DFT results

When an Y-on-Cu antisite (YCu) in monoclinic YCuSe2 [No. 12] is calculated with r2SCAN with HSE06 band edges (remark: further charges may be stable), the (+2/+1) defect level above the top of the valence band is 1.41 eV, the (+2/+1) defect level below the bottom of the conduction band is 0.56 eV, the (+1/0) defect level above the top of the valence band is 1.83 eV and the (+1/0) defect level below the bottom of the conduction band is 0.13 eV.
We ran r²SCAN on the (011) surface of Ca3Pt4Si4 [Immm] (ending in Ca over Ca and Pt) and found that its E_vac − EF is 2.5 eV.
When the Sc-vacancy pair (ScHf–VO) in monoclinic HfZrO4 [No. 7] (modeled as an ordered alloy) is calculated with HSE06 (remark: the host may rearrange around Sc_Hf(+1)), the Eb (Fermi level at the host's own trapped hole's level, positive if bound) is 0.32 eV.
We ran r²SCAN on tetragonal Ba3Lu2O6 [No. 139] and found that its NN Lu–O separation is 2.06 angstrom and its NN Ba–O separation is 2.57 angstrom.
When the (10-11) surface of hexagonal BaAgSb [No. 194] (outermost layer half a layer of Ba, subsurface Ag) is calculated with r2SCAN+rVV10, the surface energy per unit area is 0.8 J/m².
We ran r²SCAN on the (100) surface of cubic TaMnFeAl [No. 216] (outermost layer MnFe, subsurface TaAl) and found that its E_vac − EF is 3.7 eV.
When Ni interstitial migration in cuprite Cu2O (q = +1, unpaired electrons: 1) is calculated with HSE06 (remark: this method missed its lab check), the migration energy for three-dimensional diffusion is 0.34 eV.
We ran HSE06 on the (001) surface of trirutile CoSb2O6 (outermost layer SbO2, subsurface SbO2, from the bulk band edges) and found that its IP is 6.3 eV.
We ran HSE06 on a vacancy of O next to a vacancy of O in bixbyite In2O3 [Ia-3] and found that its Eb ((V_O–V_O)^+4 from V_O^+2 + V_O^+2, positive if bound) is -1.18 eV and its Eb ((V_O–V_O)^+2 from V_O^+1 + V_O^+1, positive if bound) is 0.81 eV.
We ran HSE06 on the (001) surface of Sr2InIrO6 double perovskite (outermost layer 2 O, subsurface InIr, from the bulk band edges) and found that its CBM depth below vacuum is 3.8 eV.
When the (010) surface of orthorhombic ZrSi2 [No. 63] (outermost layer Si, subsurface Zr) is calculated with r²SCAN, the surface energy per unit area is 1.8 J/m².
We ran HSE06 on the (10-11) surface of Li3SrMnN3 [R-3] (ending in Li over N, from the bulk band edges) and found that its IP is 2.7 eV.